First-principles data

Within PW91, ordered PbS₀.₅Se₀.₅ in No. 166 (+0.5% equibiaxial strain in (0001)) is found to have an energy relative to the unstrained cell of 0.297 meV/atom and a mean in-plane stress, positive in tension of 0.366 GPa. Within SevenNet-0+D3(BJ) (machine-learned potential), Hf5S6Se4 in Cm (-3% biaxial strain in the (001) plane, other dimensions held) is found to have an energy relative to the unstrained cell of 20.30 meV/atom and a mean in-plane stress, positive in tension of -5.173 GPa.